We ran PBE+U on LaLuNi2O6 [Imm2] (spins ferromagnetic) and found that its calculated band gap is 0.00 eV.
We ran AM05+U on TaCuBr2F [#10] (on the lattice of VCuBr2F) (remark: doubtful: a control may not isolate what it is meant to, or may not be quite as described) and found that its calculated band gap is 0.00 eV.
When Na2FeO4 [#63] (spins alternating (001) planes) is calculated with HSE06 hybrid DFT, the calculated band gap is 3.05 eV.
We ran HSE06@PBE on HfZrO4 [#115] (-1.6% uniaxial strain along [110]) and found that its calculated band gap is 6.28 eV.